DFT results

TlRbCsSb (Imm2), (100) facet, slab thickness = 9.2 Å by HSE06 -> E_vac − E_CBM 1.54 eV